Computed values

Rb2AcLaSe4 (space group P2/m), Y substituting for La, 1 in 4 / r²SCAN / a-axis lattice constant 7.809 Å / lattice parameter b 4.506 Å / unit cell dimension c 8.385 Å / average distance from the dopant site to its 6 nearest neighbors 2.944 Å / atomic volume change ΔΩ/Ω0 -1.214 %
hexagonal diplatinum silicide (Pt2Si) (space group No. 189), nickel dopant on a platinum site (11-fold site), 16.7% Ni substitution / r²SCAN / a-axis lattice constant 6.396 Å / unit cell dimension c 3.565 Å / average distance from the dopant site to its 11 nearest neighbors 2.719 Å / atomic volume change ΔΩ/Ω0 -2.921 %
Fr2PdSe2 (space group Immm), As substituting for Se, 1 in 14 / HSE / a-axis lattice constant 3.905 Å / lattice parameter b 7.987 Å / unit cell dimension c 10.98 Å / average distance from the dopant site to its 2 nearest neighbors 2.433 Å / atomic volume change ΔΩ/Ω0 0.352 %
Fe2N (space group P-31m), Al substituting for Fe, 5.56% Al / GGA-PBEsol / a-axis lattice constant 4.658 Å / unit cell dimension c 4.319 Å / average distance from the dopant site to its 3 nearest neighbors 1.982 Å / atomic volume change ΔΩ/Ω0 0.258 %